Calculated properties

Calculations on an O atom (bonded to 1 In and 2 Ga; 3.16 Å from the defect) at an O vacancy (charge 0; the missing O was bonded to 2 Ga and 2 Zn; nearest metals Ga at 1.5 Å, Zn at 1.8 Å, Zn at 1.9 Å, Ga at 2.4 Å and Zn at 3.5 Å) in a-InGaZnO4 obtained at a quenching rate of 3 K ps⁻¹ with DFT (r2SCAN) (remark: not checked against measurements; a learned potential made the glass; with the core hole its sign may differ) yield an O 1s BE shift (initial state only) vs. mean O BE of the defect-free film of -0.57 eV and a change in the atom's initial-state O 1s binding energy on introducing the defect of -0.24 eV.

Calculations on an O atom (bonded to 3 Ga; 3.31 Å from the defect) (the higher in shift of 2 such) at an O vacancy holding one H (charge -1; as H on metal; the missing O was bonded to 3 Ga; nearest metals Ga at 1.7 Å, Ga at 1.9 Å, Ga at 2.3 Å, Ga at 3.4 Å and Ga at 3.6 Å) in Ga2O3 with an amorphous structure with DFT (r2SCAN) (remark: not checked against measurements; a learned potential made the glass; metals trap two of the electrons, and in HSE06 such forms are almost never as stable as charge +1; without the cell's charged background, about 0.2 eV higher per unit of positive charge; with the core hole its sign may differ) yield an O 1s BE shift (initial state only) vs. mean O BE of the defect-free film of 0.13 eV and a change in the atom's initial-state O 1s binding energy on introducing the defect of -0.12 eV.

Calculations on an O atom (bonded to 3 Ga; 2.38 Å from the defect) at interstitial H (charge +1; as a hydroxyl; nearest metals Ga at 2.3 Å, Ga at 2.4 Å, Ga at 2.5 Å, Ga at 2.8 Å and Ga at 3.4 Å) in amorphous ternary oxide containing indium and gallium in a mole ratio of 1 to 5 with DFT (r2SCAN) (remark: not checked against measurements; a learned potential made the glass; includes a lasting rearrangement of the glass; without the cell's charged background, about 0.2 eV higher per unit of positive charge; with the core hole its sign may differ) yield an O 1s BE shift (initial state only) vs. mean O BE of the defect-free film of -0.19 eV and a change in the atom's initial-state O 1s binding energy on introducing the defect of 0.07 eV.

With DFT (r2SCAN), we obtain for an O atom (bonded to 2 In and 1 Ga; 2.72 Å from the defect) at an O vacancy (charge 0; the missing O was bonded to 2 In and 1 Ga; nearest metals Ga at 1.5 Å, In at 1.7 Å, In at 2.7 Å, Ga at 3.1 Å and Ga at 3.2 Å) in amorphous ternary oxide containing indium and gallium in a mole ratio of 1 to 1 (remark: not checked against measurements; a learned potential made the glass; with the core hole its sign may differ) an O 1s BE shift (initial state only) vs. mean O BE of the defect-free film of 0.05 eV and a change in the atom's initial-state O 1s binding energy on introducing the defect of 0.34 eV.

With DFT (r2SCAN), we obtain for an O atom (bonded to 2 Ga and 1 Zn; 2.48 Å from the defect) at interstitial H (charge -1; as H on metal; nearest metals Ga at 1.5 Å, Ga at 2.3 Å, Zn at 2.5 Å, Zn at 3.0 Å and Ga at 3.1 Å) in amorphous indium gallium zinc oxide with an atomic ratio of In:Ga:Zn = 1:1:4 (remark: not checked against measurements; a learned potential made the glass; usually not the lowest form at this charge; without the cell's charged background, about 0.2 eV higher per unit of positive charge; with the core hole its sign may differ) an O 1s BE shift (initial state only) vs. mean O BE of the defect-free film of -0.09 eV and a change in the atom's initial-state O 1s binding energy on introducing the defect of -0.10 eV.

Calculations on an O atom (bonded to 1 In and 3 Zn; 3.74 Å from the defect) at an O vacancy (charge 0; the missing O was bonded to 1 In, 2 Ga and 1 Zn; nearest metals Ga at 1.7 Å, Ga at 1.7 Å, Zn at 1.8 Å, In at 2.7 Å and Ga at 3.2 Å) in amorphous In-Ga-Zn oxide (In:Ga:Zn = 1:3:6) with DFT (r2SCAN) (remark: not checked against measurements; a learned potential made the glass; with the core hole its sign may differ) yield an O 1s BE shift (initial state only) vs. mean O BE of the defect-free film of -0.32 eV and a change in the atom's initial-state O 1s binding energy on introducing the defect of 0.05 eV.

With DFT (r2SCAN), we obtain for an O atom (bonded to 2 In and 2 Ga; 2.92 Å from the defect) at an O vacancy (charge 0; the missing O was bonded to 3 In and 1 Zn; nearest metals In at 1.9 Å, In at 2.2 Å, Zn at 2.3 Å, In at 2.3 Å and Zn at 3.2 Å) in amorphous In-Ga-Zn oxide (In:Ga:Zn = 4:2:3) (remark: not checked against measurements; a learned potential made the glass; it may ionize in a larger cell; with the core hole its sign may differ) an O 1s BE shift (initial state only) vs. mean O BE of the defect-free film of 0.22 eV and a change in the atom's initial-state O 1s binding energy on introducing the defect of 0.03 eV.

With DFT (r2SCAN), we obtain for an O atom (bonded to 3 In; to 4 In without the defect; 2.19 Å from the defect) at an O vacancy (charge 0; the missing O was bonded to 3 In; nearest metals In at 1.3 Å, In at 1.9 Å, In at 2.5 Å, In at 3.6 Å and In at 3.6 Å) in amorphous indium gallium zinc oxide with an atomic ratio of In:Ga:Zn = 10:1:1 (remark: not checked against measurements; a learned potential made the glass; includes a lasting rearrangement of the glass; with the core hole its sign may differ) an O 1s BE shift (initial state only) vs. mean O BE of the defect-free film of -0.28 eV and a change in the atom's initial-state O 1s binding energy on introducing the defect of 0.07 eV.

With DFT (r2SCAN), we obtain for an O atom (bonded to 4 In; 3.49 Å from the defect) at an O vacancy (charge +2; the missing O was bonded to 3 In; nearest metals In at 2.4 Å, In at 2.6 Å, In at 2.8 Å, In at 3.8 Å and In at 3.9 Å) in amorphous In2O3 (remark: not checked against measurements; a learned potential made the glass; without the cell's charged background, about 0.2 eV higher per unit of positive charge; with the core hole its sign may differ) an O 1s BE shift (initial state only) vs. mean O BE of the defect-free film of 0.75 eV and a change in the atom's initial-state O 1s binding energy on introducing the defect of 0.35 eV.

With DFT (r2SCAN), we obtain for an O atom (neighbours In at 2.07 Å (which has 6 O), In at 2.07 Å (5 O), In at 2.11 Å (6 O)) in amorphous ternary oxide containing indium and gallium in a mole ratio of 3 to 1 (quenched, defect-free, sample ID 4) (remark: not checked against measurements; a learned potential made the glass) an O 1s BE shift (initial state only) vs. mean O BE of the defect-free film of -0.28 eV.

With DFT (r2SCAN), we obtain for an O atom (bonded to 2 In and 2 Ga; 2.44 Å from the defect) at interstitial H (charge +1; as a hydroxyl; nearest metals Ga at 2.4 Å, In at 2.4 Å, Ga at 2.6 Å, Ga at 2.6 Å and In at 2.8 Å) in amorphous ternary oxide containing indium and gallium in a mole ratio of 2 to 1 (remark: not checked against measurements; a learned potential made the glass; includes a lasting rearrangement of the glass; without the cell's charged background, about 0.2 eV higher per unit of positive charge; with the core hole its sign may differ) an O 1s BE shift (initial state only) vs. mean O BE of the defect-free film of 0.24 eV and a change in the atom's initial-state O 1s binding energy on introducing the defect of 0.18 eV.

With DFT (r2SCAN), we obtain for an O atom (bonded to 1 In, 1 Ga and 2 Zn; 2.98 Å from the defect) at an O vacancy holding two H (charge 0; as two H on metals; the missing O was bonded to 1 Ga and 3 Zn; nearest metals Ga at 1.8 Å, Zn at 2.0 Å, Zn at 2.2 Å, Zn at 2.2 Å and Ga at 3.0 Å) in amorphous indium gallium zinc oxide with an atomic ratio of In:Ga:Zn = 1:3:2 (remark: not checked against measurements; a learned potential made the glass; with the core hole its sign may differ) an O 1s BE shift (initial state only) vs. mean O BE of the defect-free film of 0.03 eV and a change in the atom's initial-state O 1s binding energy on introducing the defect of 0.20 eV.